amorphous oxide with a metal composition of In:Ga:Zn = 10:1:1, O atom (neighbours Ga at 2.06 Å (which has 4 O), In at 2.18 Å (5 O), In at 2.18 Å (6 O), In at 2.21 Å (6 O); 3.72 Å from the defect) at an O vacancy holding one H (charge -1; as H on metal; the missing O was bonded to 4 In; nearest metals In at 2.0 Å, In at 2.5 Å, In at 2.5 Å, Ga at 2.7 Å and In at 3.2 Å) by HSE06 ΔSCF on r²SCAN geometries (remark: not checked against measurements; a learned potential made the glass; it may ionize in a larger cell; metals trap two of the electrons, and in HSE06 such forms are almost never as stable as charge +1; includes a lasting rearrangement of the glass; without the cell's charged background, about 0.2 eV higher per unit of positive charge) => core-level O 1s binding-energy shift (relative to its element's mean in the defect-free film) 0.27 eV
amorphous In-Ga-O with In:Ga = 1:2, O atom (neighbours Ga at 1.83 Å (which has 4 O), Ga at 1.85 Å (4 O), In at 2.09 Å (6 O); 3.5 Å from the defect) at an O vacancy (charge +2; the missing O was bonded to 1 In and 2 Ga; nearest metals In at 2.4 Å, Ga at 2.5 Å, Ga at 2.6 Å, Ga at 2.8 Å and Ga at 3.2 Å) by r²SCAN ΔSCF (remark: not checked against measurements; a learned potential made the glass; includes a lasting rearrangement of the glass; without the cell's charged background, about 0.2 eV higher per unit of positive charge) => core-level O 1s binding-energy shift (relative to its element's mean in the defect-free film) 0.06 eV
bare θ-TaN(0001), ending in Ta, O atom (in CH3O; bonded to C, and to 3 Ta of the surface) of reacted MeOH (split into CH3O (on Ta) and H (on Ta)), coverage 1.12 × 10¹⁴ cm⁻² by PBEsol ΔSCF on r²SCAN+rVV10 geometries (remark: not checked against measurements; the surface is metastable, as it has a lower form; other products may be lower) => core-level O 1s binding-energy shift (relative to O bonded to H and C in gaseous MeOH, after adding the adsorbate-free surface's work function) -1.15 eV
amorphous In-Ga-Zn oxide (In:Ga:Zn = 2:1:1), O atom (neighbours Ga at 2.03 Å (which has 5 O), In at 2.11 Å (5 O), In at 2.14 Å (5 O), In at 2.24 Å (4 O); 2.49 Å from the defect) at an O vacancy holding one H (charge +1; as H on metal; the missing O was bonded to 3 In; nearest metals In at 1.9 Å, In at 2.1 Å, In at 2.3 Å, In at 3.1 Å and Ga at 3.3 Å) by HSE06 ΔSCF on r²SCAN geometries (remark: not checked against measurements; a learned potential made the glass; without the cell's charged background, about 0.2 eV higher per unit of positive charge) => core-level O 1s binding-energy shift (relative to its element's mean in the defect-free film) 0.35 eV